Computed values

## AgIn(SO4)2 (C2/m)
r2SCAN results
Bader partial charge averaged over Ag sites: 0.81 e
Bader partial charge averaged over In sites: 2.16 e
Bader partial charge averaged over S sites: 4.09 e
Bader partial charge averaged over O sites: -1.39 e

## Mg8NiIr2 (C2/m)
r2SCAN results
Bader partial charge averaged over Mg sites: 1.49 e
Bader partial charge averaged over Ni sites: -3.35 e
Bader partial charge averaged over Ir sites: -4.28 e

## LaMo2O7F (P2/c)
r2SCAN results
Bader partial charge averaged over La sites: 2.35 e
Bader partial charge averaged over Mo sites: 2.79 e
Bader partial charge averaged over O sites: -1.02 e
Bader partial charge averaged over F sites: -0.78 e

## YbNiSn (Pnma)
r2SCAN results
Bader partial charge averaged over Yb sites: 1.36 e
Bader partial charge averaged over Ni sites: -0.80 e
Bader partial charge averaged over Sn sites: -0.56 e

## Y8PtSe3S4 (R-3m)
r2SCAN results
Bader partial charge averaged over Y sites: 1.75 e
Bader partial charge averaged over Pt sites: -2.52 e
Bader partial charge averaged over Se sites: -1.57 e
Bader partial charge averaged over S sites: -1.69 e

## RuRh2Pt (I-4m2)
r2SCAN results
Bader partial charge averaged over Ru sites: 0.31 e
Bader partial charge averaged over Rh sites: 0.03 e
Bader partial charge averaged over Pt sites: -0.37 e

## Sr2IrIn3 (P63/mmc)
r2SCAN results
Bader partial charge averaged over Sr sites: 1.30 e
Bader partial charge averaged over Ir sites: -1.55 e
Bader partial charge averaged over In sites: -0.35 e

## dissakisite-(La) (CaLaMgAl2Si3O12(OH))
r2SCAN results
Bader partial charge averaged over O sites: -1.65 e

## Ca2Rh4AlSi3 (P-4m2)
r2SCAN results
Bader partial charge averaged over Ca sites: 1.42 e
Bader partial charge averaged over Rh sites: -1.50 e
Bader partial charge averaged over Al sites: 1.83 e
Bader partial charge averaged over Si sites: 0.45 e

## K2HgSiS4 (C2)
r²SCAN+rVV10 results
Bader partial charge averaged over K sites: 0.83 e
Bader partial charge averaged over Hg sites: 0.58 e
Bader partial charge averaged over Si sites: 2.67 e
Bader partial charge averaged over S sites: -1.22 e

## NaLiY2S4 (Imma)
r2SCAN results
Bader partial charge averaged over Na sites: 0.86 e
Bader partial charge averaged over Li sites: 0.92 e
Bader partial charge averaged over Y sites: 2.03 e
Bader partial charge averaged over S sites: -1.46 e

## lead pyroarsenate (C2/m)
r2SCAN results
Bader partial charge averaged over Pb sites: 1.53 e
Bader partial charge averaged over As sites: 2.84 e
Bader partial charge averaged over O sites: -1.25 e

## ZrIrPtZn (I-4m2)
r2SCAN results
Bader partial charge averaged over Zr sites: 1.82 e
Bader partial charge averaged over Ir sites: -1.10 e
Bader partial charge averaged over Pt sites: -1.09 e
Bader partial charge averaged over Zn sites: 0.37 e

## C8H4O4Zn (P21/c)
r²SCAN+rVV10 results
Bader partial charge averaged over Zn sites: 1.42 e
Bader partial charge averaged over H sites: 0.07 e
Bader partial charge averaged over C sites: 0.41 e
Bader partial charge averaged over O sites: -1.26 e

## Hf4C2AsP (P-6m2)
r2SCAN results
Bader partial charge averaged over Hf sites: 1.88 e
Bader partial charge averaged over C sites: -2.21 e
Bader partial charge averaged over As sites: -1.49 e
Bader partial charge averaged over P sites: -1.63 e

## PuBrCl2 (Cc)
r²SCAN+U results
Bader partial charge averaged over Pu sites: 2.04 e
Bader partial charge averaged over Br sites: -0.64 e
Bader partial charge averaged over Cl sites: -0.70 e

## GeB3 (Imma)
r2SCAN results
Bader partial charge averaged over Ge sites: 0.18 e
Bader partial charge averaged over B sites: -0.06 e

## orthorhombic perovskite sodium magnesium fluoride
r2SCAN results
Bader partial charge averaged over Na sites: 0.91 e
Bader partial charge averaged over Mg sites: 1.79 e
Bader partial charge averaged over F sites: -0.90 e

## SrPbSn2Cl8 (P-1)
r²SCAN+rVV10 results
Bader partial charge averaged over Sr sites: 1.64 e
Bader partial charge averaged over Pb sites: 1.36 e
Bader partial charge averaged over Sn sites: 1.35 e
Bader partial charge averaged over Cl sites: -0.71 e

## Sc3CBi (Pm-3m)
r2SCAN results
Bader partial charge averaged over Sc sites: 1.47 e
Bader partial charge averaged over C sites: -2.42 e
Bader partial charge averaged over Bi sites: -2.00 e

## CuNiO2 (P63/mmc)
r²SCAN+U results
Bader partial charge averaged over Cu sites: 0.66 e
Bader partial charge averaged over Ni sites: 1.43 e
Bader partial charge averaged over O sites: -1.04 e

## La9MgIn2 (P4/mmm)
r2SCAN results
Bader partial charge averaged over La sites: 0.45 e
Bader partial charge averaged over Mg sites: -0.62 e
Bader partial charge averaged over In sites: -1.71 e

## C10H5IO3 (P-1)
r²SCAN+rVV10 results
Bader partial charge averaged over C sites: 0.28 e
Bader partial charge averaged over H sites: 0.12 e
Bader partial charge averaged over O sites: -1.19 e
Bader partial charge averaged over I sites: 0.20 e

## NaMn3I8 (R-3m)
r²SCAN+U+rVV10 results
Bader partial charge averaged over Na sites: 0.84 e
Bader partial charge averaged over Mn sites: 1.22 e
Bader partial charge averaged over I sites: -0.56 e

## Y4As3P (Cmmm)
r2SCAN results
Bader partial charge averaged over Y sites: 1.84 e
Bader partial charge averaged over As sites: -1.82 e
Bader partial charge averaged over P sites: -1.89 e

## La4FeSb2S10 (Pbcm)
r2SCAN results
Bader partial charge averaged over La sites: 1.94 e
Bader partial charge averaged over Fe sites: 1.03 e
Bader partial charge averaged over Sb sites: 1.21 e
Bader partial charge averaged over S sites: -1.12 e

## Mg2Pd2Si (C2/c)
r2SCAN results
Bader partial charge averaged over Mg sites: 1.59 e
Bader partial charge averaged over Pd sites: -1.53 e
Bader partial charge averaged over Si sites: -0.12 e

## Na2PdIn8 (P4/mmm)
r2SCAN results
Bader partial charge averaged over Na sites: 0.80 e
Bader partial charge averaged over Pd sites: -0.89 e
Bader partial charge averaged over In sites: -0.09 e

## FePt5 (P-62m)
r2SCAN results
Bader partial charge averaged over Fe sites: 1.03 e
Bader partial charge averaged over Pt sites: -0.21 e

## RbTbSe2 (R-3m)
r²SCAN+rVV10 results
Bader partial charge averaged over Rb sites: 0.79 e
Bader partial charge averaged over Tb sites: 1.90 e
Bader partial charge averaged over Se sites: -1.34 e

## MnIr2Ga8 (C2/m)
r2SCAN results
Bader partial charge averaged over Mn sites: 0.02 e
Bader partial charge averaged over Ir sites: -1.39 e
Bader partial charge averaged over Ga sites: 0.34 e

## Sc2Ni2Ag (P4/mbm)
r2SCAN results
Bader partial charge averaged over Sc sites: 1.54 e
Bader partial charge averaged over Ni sites: -1.16 e
Bader partial charge averaged over Ag sites: -0.77 e